Computed values

Q: What does optB88-vdW//rev-vdW-DF2 give for RuO(C$_2$H$_5$)F$_3$* → RuOF$_3$* + C$_2$H$_5$* on Ru(0001) (remark: the same calculation in rev-vdW-DF2 missed its lab check; further bonds break past the saddle)?
A: The forward activation barrier from the adsorbed reactant is 0.57 eV.

Q: What does PBE0-D3(BJ) on r²SCAN+rVV10 geometries give for the reaction Si-O + H2 → Si-H + H-O of one molecule with one Si-O bond in organosilicate glass (SiCOH) with CH3/Si = 1 (Si$_{22}$C$_{22}$O$_{33}$H$_{66}$ model) (single typical site: bond length 1.63 Å, Si under attack with 3 O and 1 C neighbors, departing O with 2 Si neighbors and a bond angle of 133°) (remark: the glass is a bond-switching model)?
A: The theoretical supercell bandgap at the Γ point prior to insertion of the molecule is 7.60 eV, the theoretical cell bandgap at the Γ point with the molecule adjacent, prior to reaction is 7.65 eV, the theoretical supercell bandgap at the Γ point in the transition state is 6.72 eV and the theoretical zone-center band gap of the reacted supercell is 7.61 eV.

Q: What does LAK + Boltzmann transport with a constant mean free path give for C40 tantalum disilicide (r2SCAN-optimized geometry) (remark: the same calculation in r2SCAN missed its lab check; the mean Hall coefficient's sign depends on the scattering that is assumed)?
A: The ordinary Hall effect (OHE) coefficient in a weak a-axis magnetic field at 295 K (negative for electrons) is 1.29 ×10⁻¹⁰ m³/C, the normal Hall coefficient at 295 K in a weak magnetic field parallel to c (negative for n-type conduction) is 4.82 ×10⁻¹⁰ m³/C and the orientationally averaged weak-field ordinary Hall coefficient at 295 K is 2.47 ×10⁻¹⁰ m³/C.

Q: What does r2SCAN meta-GGA give for an O atom (bonded to 2 In and 1 Zn; 3.61 Å from the defect) at an O vacancy holding two H (charge 0; as two H on metals; the missing O was bonded to 2 In and 1 Ga; nearest metals Ga at 1.8 Å, In at 2.3 Å, Zn at 2.8 Å, In at 2.9 Å and Zn at 3.5 Å) in non-crystalline InGaZnO$_4$ formed by cooling at 270 kelvin per picosecond (remark: not checked against measurements; a learned potential made the glass; includes a lasting rearrangement of the glass; with the core hole its sign may differ)?
A: The initial-state oxygen 1s core-electron binding energy minus its mean value in the film without defects is -0.66 eV and the initial-state O 1s core-level binding energy shift relative to the same atom in the defect-free structure is -0.17 eV.

Q: What does one-shot HSE06 on r²SCAN+rVV10 orbitals and geometries give for a freestanding (001)-oriented ZrO$_2$ thin film 6 cation layers thick, cut from the ferroelectric orthorhombic Pca2_1 phase (4 adsorbed H$_2$O per face in a 27 Å² cell, negative face given 1 H⁺ taken from the positive face, polar direction c) (remark: not checked against measurements)?
A: The surface energy γ (mean of both faces, relative to the crystal and free H2O at 0 K) is -0.71 J m⁻², the excess energy over the bulk monoclinic (P21/c) polymorph and free H$_2$O molecules at 0 K is -135.2 meV per cation and the energy of the parent bulk crystal relative to the bulk monoclinic (P21/c) phase is 62.4 meV per cation.

Q: What does r²SCAN+rVV10 give for the reaction C5HF6O2* + H2O → Hhfac + OH* at a full inhibitor layer of hexafluoroacetylacetone (enol) (bound by Hhfac + NH2* → C5HO2F6* + NH3; 1.7 per nm²) on amorphous Si3N4 with 4.3 NH2 and 4.3 NH per nm² (1.16 nm² cell) (remark: one patch of a glass that a learned potential made; the slab has a lower form)?
A: The H–O separation at the saddle point for the bond that forms is 1.50 angstrom, the O–Si separation at the saddle point for the bond that forms is 2.08 angstrom, the O–H separation at the saddle point for the bond that breaks is 1.02 angstrom, the O–Si separation at the saddle point for the bond that breaks is 1.77 angstrom, the lower bound on the imaginary frequency of the transition state is 46 cm^-1 and the ZPE correction to E$_{TS}$ (reference: separated reactants) is 0.11 eV.

Task: estimate the RPBE//rev-vdW-DF2 result for the elementary step CHCHCHCC* → CCHCHCC* + H* on β-Mo$_2$N(001) (Mo/N termination).
Answer: forward activation barrier from the adsorbed reactant 0.96 eV

Q: What does DFT (PBEsol) give for Pca21-phase Hf$_{0.5}$Zr$_{0.5}$O$_2$ doped with 6.25% La and 3.12% Ce (cation-site basis) and containing 1.56% compensating O vacancies (O-site basis) (σ = 0, single SQS configuration, Zr$_{15}$Hf$_{14}$La$_2$CeO$_{63}$) (remark: not checked against measurements)?
A: The theoretical energy band gap (counting any defect levels) is 2.07 eV.